TaN (space group P-6m2), dissolved K, rich limits set by the pure elements or spontaneous vacancies, ignoring other compounds by optB86b-vdW on r2SCAN geometries (remark: the same calculation in r2SCAN missed its lab check; a structure wasn't relaxed in its final electronic state; this route is in doubt) => equilibrium activation energy of diffusion by Ta vacancies, from its most stable site (Ta-rich) 6.40 eV, equilibrium activation energy of diffusion by Ta vacancies, from its most stable site (N-rich) 3.73 eV